Mn3PtZn [#19]
functional: r2SCAN meta-GGA
volume: 15.0 Å³ per atom